DFT results

Compound  Symmetry  Method  Result
Sc3Ru3AlGe2  P-62m, hexagonal  r²SCAN  quadrupole coupling size (Ru) 66.9 MHz; highest NQR line (Ru) 20.0 MHz; field gradient Vzz (Al) -0.20 ×10²¹ V/m²; field gradient's asymmetry (Al) 0.00; quadrupole coupling size (Al) 0.705 MHz; highest NQR line (Al) 0.212 MHz
Ca3Ag4Ga2  C2/m, monoclinic  r²SCAN  shear modulus 21.8 GPa; Young's modulus 57.6 GPa; Poisson ratio 0.32; density 5.63 g/cm³; hydrostatic bulk modulus 50.4 GPa; universal anisotropy index 0.46
ScTaRu2  Pmma  r²SCAN  resistivity times mean free path along worst axis 28.4 ×10⁻¹⁶ Ω m²
Li4ScIn3Si8O24  P2, monoclinic  r²SCAN  electrons per atom (filled shells, Sc 3d) 1.1; band centre from the valence band top (filled shells, Sc 3d) -2.73 eV; electrons per atom (filled shells, In 5s) 0.5; band centre from the valence band top (filled shells, In 5s) -5.19 eV; electrons per atom (filled shells, In 5p) 0.7; band centre from the valence band top (filled shells, In 5p) -3.50 eV
C16H19BrN2O  P-1, triclinic  r2SCAN+rVV10  electron effective mass 8.60 electron masses
NaSn4(PO4)3  R3c, rhombohedral  r²SCAN  elastic constant (C11) 36.3 GPa; elastic constant (C12) 7.8 GPa; elastic constant (C13) 7.0 GPa; elastic constant (C33) 41.9 GPa; elastic constant (C44) 13.0 GPa; elastic constant (C14) 3.7 GPa
Cs6GaSb3  P21/m, monoclinic  HSE  calculated band gap 1.21 eV
CaCu4S3  Cmcm  r²SCAN  electrons per atom (filled shells, Cu 3d) 9.8; band centre from the valence band top (filled shells, Cu 3d) -2.67 eV; electrons per atom (filled shells, S 3p) 5.1; band centre from the valence band top (filled shells, S 3p) -4.15 eV
Ag2Te4O11  P-1, triclinic  r²SCAN  elastic constant (C44) 28.1 GPa; elastic constant (C55) 22.8 GPa; elastic constant (C66) 66.0 GPa; elastic constant (C14) -1.4 GPa; elastic constant (C15) -8.0 GPa; elastic constant (C16) 0.2 GPa
BaIrTeO6  P312, trigonal  r²SCAN  electrons per atom (filled shells, Te 5p) 1.3; band centre from the valence band top (filled shells, Te 5p) -6.74 eV; electrons per atom (filled shells, O 2p) 5.0; band centre from the valence band top (filled shells, O 2p) -4.11 eV
Ba3CuSi2  Pnma, orthorhombic  r²SCAN  states at the Fermi level per eV per atom of its element (Ba 5d) 0.35; states at the Fermi level per eV per atom of its element (Cu 3d) 0.22; states at the Fermi level per eV per atom of its element (Si 3p) 0.97
DyMgIn  P-62m, hexagonal  r²SCAN  elastic constant (C11) 108 GPa; elastic constant (C12) 27.4 GPa; elastic constant (C13) 38.4 GPa; elastic constant (C33) 109 GPa; elastic constant (C44) 57.7 GPa